Bi12NiO20 (space group C2) | r2SCAN+U | net magnetization: 0.00 μB/atom
ClCuTe2 (space group Cmce, #64), scheme: MBD-FI, parts: layers | the tool for HSE06 with many-body dispersion | HSE06 interlayer binding energy without van der Waals correction: -0.8 meV Å⁻²
F5LiMnNa4O (space group R3m, #160) | r2SCAN+U | maximum on-site magnetic moment: 3.96 μ_B | volume magnetization μ0M: 0.00 T | energy change from FM to the most stable non-FM ordering: -133 meV per magnetic atom
BiLaNi (space group P6_3/mmc, #194) | r²SCAN | net magnetization: 0.00 μB/atom
Ca2Se4Ti (space group P1, #1) | r²SCAN | V/N: 25.5 Å^3/atom
As5La2Li9 (space group P6_3mc, #186) | HSE | computed smallest valence-to-conduction band separation at the same k-point: 2.16 eV | computed band gap including spin-orbit coupling: 1.44 eV
O2Zr3 (space group Cmc2_1, #36) | r²SCAN | formation energy: -2.33 eV atom⁻¹
CoCrGaMnN4 (space group P4/nmm, #129) | r²SCAN (remark: the magnetic order is undecided) | maximum on-site magnetic moment: 2.98 μ_B | volume magnetization μ0M: 0.01 T | absolute DOS spin polarization at EF: 12 % | energy change from FM to the most stable non-FM ordering: -36 meV per magnetic atom
Ge9Ta (space group Cmcm, #63) | r²SCAN | density: 6.31 g/cm3 | energy relative to competing phases: 73 meV atom⁻¹ | E_coh: 4.28 eV atom⁻¹ | D(EF): 0.10 per eV per atom
BMg2N4P (space group I-4, #82) | r²SCAN | V/N: 9.1 Å^3/atom
Be4Ga2Ge3N10Si(102) (space group P2_1, #4) | r²SCAN (remark: may be polar) | surface energy per unit area: 1.87 J/m²
TiTa2WReB4C3 (space group P3m1) | r²SCAN | net magnetization: 0.00 μB/atom